W (110), bare, reaction [C4H9S]* + HfCp(OMe)3 → OMe* + [C4H9S]Hf(C5H5)(OMe)2 (HfCp(OMe)3 = (cyclopentadienyl)trimethoxohafnium) at a full inhibitor layer of butanethiol (bound by BuSH → C4H9S* + ½ H2; 6.1 per nm²), less one molecule per cell,, surface cell area 1.48 nm², p = 10 Pa by transition-state theory on rev-vdW-DF2//r²SCAN+rVV10 (remark: not checked against measurements; from a constrained structure, not a true saddle; the reference layer relaxed to a lower form; with estimated vibrations) -> log10 of the rate constant of the reaction from the adsorbed state in s⁻¹ (250 °C) -29.0
amorphous MoO3 with 4.1 × 10¹⁴ OH/cm² (model of Mo native oxide), reaction O-H* + Hf(NMe2)4 → O-Hf(NMe2)3* + HNMe2 (Hf(NMe2)4 = tetrakis(dimethylamido)hafnium) at a full inhibitor layer of bis(dimethylamino)dimethylsilane (bound by SiMe2(NMe2)2 + H* → SiC4H12N* + C2H7N; 2.0 per nm²), less one molecule per cell,, lateral cell area: 1.46 nm² by optB88-vdW//r²SCAN+rVV10 (remark: not checked against measurements; its electronic state is in doubt; one patch of a glass that a learned potential made) -> reaction energy (from the separated reactants to the adsorbed products) -3.26 eV, reaction energy (from the separated reactants to the separated products) -2.12 eV
amorphous HfO2 with 6.7 OH per nm², reaction [C5H7O2]* + Hf(MeCp)2Me2 → Me* + [C5H7O2]Hf(MeCp)2Me* (Hf(MeCp)2Me2 = dimethylbis(methylcyclopentadienyl)hafnium) at a full inhibitor layer of acetylacetone (enol) (bound by Hacac + OH* → C5H7O2* + H2O; 3.3 per nm²), less one molecule per cell,, 1.19 nm² cell, gas at 10 Pa by transition-state theory on HSE06-D3(BJ)//r²SCAN+rVV10 (remark: not checked against measurements; an unconfirmed saddle; one patch of a glass that a learned potential made; the product can fall back, so it assumes a further step that takes 1 s; with estimated vibrations) -> log10 of the net rate per site in s⁻¹, ignoring competing reactions (150 °C) -21.5, log10 of the net rate per site in s⁻¹, ignoring competing reactions (250 °C) -20.5, log10 of the net rate per site in s⁻¹, ignoring competing reactions (350 °C) -19.8
amorphous Si3N4 with 4.3 NH2 and 4.3 NH per nm², reaction N-H* + Mn(EtCp)2 → N-Mn(EtCp)* + EtCpH (Mn(EtCp)2 = bis(ethylcyclopentadienyl)manganese), 1.16 nm² cell by r²SCAN+rVV10 (remark: one patch of a glass that a learned potential made; the slab has a lower form) -> zero-point correction to the transition-state energy (relative to the separated reactants) -0.09 eV
amorphous SiO2 with 4.1 OH/nm², reaction [C7H5O2]* + Ru(EtCp)2 → EtCp* + [C7H5O2]Ru(EtCp) (Ru(EtCp)2 = bis(ethylcyclopentadienyl)ruthenium) at a full inhibitor layer of benzoic acid (bound by PhCOOH + OH* → C7H5O2* + H2O; 3.4 per nm²), surface cell area 1.45 nm², p = 10 Pa by transition-state theory on rev-vdW-DF2//r²SCAN+rVV10 (remark: not checked against measurements; from a constrained structure, not a true saddle; one patch of a glass that a learned potential made; the final products' energy is unknown; the slab has a lower form; with estimated vibrations) -> log10 of the net rate per site in s⁻¹, ignoring competing reactions (150 °C) -61.0, log10 of the net rate per site in s⁻¹, ignoring competing reactions (250 °C) -50.0, log10 of the net rate per site in s⁻¹, ignoring competing reactions (350 °C) -42.5
hydroxylated hexagonal La2O3(0001), with 10.0 OH per nm², reaction Ru(tmm)(CO)3 → RuC7H6O3* (in which the surface's O-H bond parts; Ru(tmm)(CO)3 = tricarbonyl(trimethylenemethane)ruthenium), 1.20 nm² cell, gas at 10 Pa by transition-state theory on optB88-vdW//r²SCAN+rVV10 (remark: r2SCAN+rVV10 missed its lab check on sticking probabilities; includes a rearrangement of the surface; the slab has a lower form; the surface has many forms, and lower ones may exist) -> Arrhenius activation energy of the reaction from the adsorbed state (250 °C) 0.55 eV, log10 of the rate constant of the reaction from the adsorbed state in s⁻¹ (250 °C) 6.5, log10 of the forward rate per site in s⁻¹, ignoring the reverse reaction (250 °C) 0.2
Co (0001), bare, reaction C2H5O* + H2 → EtOH + H* at a full inhibitor layer of ethanol (bound by EtOH → C2H5O* + ½ H2; 5.4 per nm²), lateral cell area: 1.47 nm² by rev-vdW-DF2//r²SCAN+rVV10 (remark: r2SCAN+rVV10 missed its lab check on layers' densities and losses; a bond of the adsorbed molecule is much longer than in the gas) -> activation barrier (from the adsorbed state) 0.55 eV
Ru (0001), bare, reaction SiH2(NEt2)2 → C8H21N2Si* + H* (by C-H scission; SiH2(NEt2)2 = bis(diethylamino)silane) at a full inhibitor layer of butanethiol (bound by BuSH → C4H9S* + ½ H2; 5.7 per nm²), lateral cell area: 1.57 nm² by r²SCAN+rVV10 (remark: an unconfirmed saddle; the inhibitors move aside, over an unknown barrier) -> reacting C-H distance at the transition state 1.65 Å, reacting H-Ru distance at the transition state 1.71 Å, reacting C-Ru distance at the transition state 2.34 Å